formula, space group, method, result
FeSbF4, C2/m, r2SCAN+U shifted to the HSE06 gap, optical permittivity ε_opt 35.0; optical constant n at 589 nm 1.96; long-wavelength birefringence 8.002; birefringence value (Δn) at λ = 589 nm 0.395; photon energy at which the direct absorption coefficient reaches 1 μm⁻¹ 0.19 eV; calculated onset–gap separation (E_onset − E_gap) 0.00 eV
Rb2TlNpS4, P2/m, r2SCAN+rVV10 shifted to the HSE06 gap, optical permittivity ε_opt 10.0; optical absorption coefficient for vertical transitions at a wavelength of 589 nm 16 per μm; ideal solar conversion efficiency of a 0.5 micron thick PV cell without phonon-assisted absorption 14.4 %